DFT results

| Crystal | Space group | Functional | Formation energy [eV atom⁻¹] |
|---|---|---|---|
| CaLu2O4 | Pnma | r²SCAN | -3.65 |
| hexagonal Hf₂S | P6₃/mmc | r²SCAN+rVV10 | -1.08 |
| LaSCl | R-3m | r²SCAN+rVV10 | -2.60 |
| trigonal InS₂Zn | P3̄m1 | r²SCAN+rVV10 | -0.75 |
| Ba2Pd6Si | R-3m | r²SCAN | -0.62 |
| Mn6AlSi | P4/mmm | r²SCAN | -0.23 |
| monoclinic CdO₂₄PbTl₄V₆ | C2/m | r²SCAN+U | -1.78 |
| hexagonal Bi₂InRh₃ | P6/mmm | r²SCAN+rVV10 | -0.17 |
| cubic BiCl₆Cs₂Na | Fm3̄m | r²SCAN+rVV10 | -1.94 |
| cubic Ca₃O₄Sr | Pm3̄m | HSEsol | -3.00 |
| tetragonal AuHf₄Pd | P4/mmm | r²SCAN | -0.49 |
| tetragonal BeNiTa | P4/nmm | r²SCAN | -0.20 |
| orthorhombic Ca₂I₄SeSn | Cmcm | r²SCAN | -1.36 |
| HgInS2 | R-3m | r²SCAN | -0.43 |
| trigonal C₃Tl₂Zr₄ | P3̄m1 | r²SCAN | -0.73 |
| rhombohedral Ba₄K₂O₅ | R3̄m | r²SCAN+rVV10 | -2.34 |
| hexagonal CdOZr₂ | P6₃/mmc | r²SCAN | -1.35 |
| orthorhombic FeGaSi | Pmmm | r²SCAN+rVV10 | -0.06 |
| orthorhombic CsRb₂SSe₃V | Pnma | r²SCAN+rVV10 | -1.34 |
| trigonal B₃Hg₂ScZr | P3̄m1 | r²SCAN | -0.70 |
| monoclinic Co₂CrPd₄ | C2/m | r²SCAN | -0.01 |
| cubic AlCu₁₂ | Im3̄ | r²SCAN | 0.04 |
| orthorhombic O₆SbSr₂V | Cmc2₁ | r²SCAN | -2.70 |
| NaMo3N4 | P-3m1 | r²SCAN | -0.59 |